Simulation summary

Compound & Symmetry & Functional & Remark & Result \\
\hline
BiGeF5 & P1 & r²SCAN & - & gap slope with pressure -135 meV/GPa; calculated gap slope with log volume 1.43 eV; hydrostatic bulk modulus 10.6 GPa \\
Pt2La2O7 & Fd-3m, no. 227 & r²SCAN & - & gap slope with pressure 11.9 meV/GPa; calculated gap slope with log volume -2.29 eV; calculated least direct gap slope with log volume -3.06 eV; hydrostatic bulk modulus 192 GPa \\
Mg2TiO5B & Pbam, no. 55 & r2SCAN+U & - & gap slope with pressure -14.7 meV/GPa; calculated gap slope with log volume 2.42 eV; calculated least direct gap slope with log volume 2.39 eV; log moment slope with log volume 0.16; hydrostatic bulk modulus 165 GPa \\
IrP3O9 & Cc, no. 9 & r²SCAN & - & gap slope with pressure 37.5 meV/GPa; calculated gap slope with log volume -2.41 eV; calculated least direct gap slope with log volume -2.41 eV; hydrostatic bulk modulus 64.2 GPa \\
Sr2TcO4 & I4/mmm & r²SCAN & - & gap slope with pressure -22.9 meV/GPa; calculated gap slope with log volume 3.24 eV; calculated least direct gap slope with log volume 2.21 eV; log moment slope with log volume 0.61; hydrostatic bulk modulus 142 GPa \\
Rb2Sb4S7 & P-1, no. 2 & r2SCAN+rVV10 & - & gap slope with pressure -49.9 meV/GPa; calculated gap slope with log volume 0.89 eV; calculated least direct gap slope with log volume 0.99 eV; hydrostatic bulk modulus 17.8 GPa \\
Ag2InAsTe4 & I-4 & r2SCAN+rVV10 & - & gap slope with pressure 5.2 meV/GPa; calculated gap slope with log volume -0.23 eV; calculated least direct gap slope with log volume 2.07 eV; hydrostatic bulk modulus 44.0 GPa \\
Fe6OF11 & Cm, no. 8 & r2SCAN+U & - & gap slope with pressure -11.5 meV/GPa; calculated gap slope with log volume 1.30 eV; log moment slope with log volume 0.08; hydrostatic bulk modulus 113 GPa \\
VBaRbS4 & P2_1/m, no. 11 & r2SCAN+rVV10 & - & gap slope with pressure -90.9 meV/GPa; calculated gap slope with log volume 1.63 eV; calculated least direct gap slope with log volume 1.05 eV; hydrostatic bulk modulus 17.9 GPa \\
YMgGaS4 & Imma & r²SCAN & - & gap slope with pressure 1.7 meV/GPa; calculated gap slope with log volume -0.13 eV; calculated least direct gap slope with log volume -0.13 eV; hydrostatic bulk modulus 76.7 GPa \\
Sr3P2 & I-42d, no. 122 & r2SCAN+rVV10 & - & gap slope with pressure -51.5 meV/GPa; calculated gap slope with log volume 1.94 eV; hydrostatic bulk modulus 37.6 GPa \\
Sr5Sb3F & I4/mcm, no. 140 & r2SCAN+rVV10 & - & gap slope with pressure -43.3 meV/GPa; calculated gap slope with log volume 1.61 eV; calculated least direct gap slope with log volume -1.34 eV; hydrostatic bulk modulus 37.1 GPa \\
InTb3S6 & Pnnm, no. 58 & r²SCAN & 4f levels left out & gap slope with pressure -28.6 meV/GPa; calculated gap slope with log volume 2.48 eV; calculated least direct gap slope with log volume 2.48 eV; hydrostatic bulk modulus 86.6 GPa \\
Ca2CoIrO6 & P21/c & r2SCAN+U & - & gap slope with pressure -10.5 meV/GPa; calculated gap slope with log volume 1.58 eV; calculated least direct gap slope with log volume 1.61 eV; log moment slope with log volume 0.27; hydrostatic bulk modulus 151 GPa \\
Na3In2P3O12 & C2/c, no. 15 & r²SCAN & - & gap slope with pressure 76.5 meV/GPa; calculated gap slope with log volume -6.73 eV; hydrostatic bulk modulus 88.0 GPa \\
SmCuTeS & Pbca & r²SCAN & 4f levels left out & gap slope with pressure -23.7 meV/GPa; calculated gap slope with log volume 1.67 eV; calculated least direct gap slope with log volume 1.67 eV; hydrostatic bulk modulus 70.4 GPa \\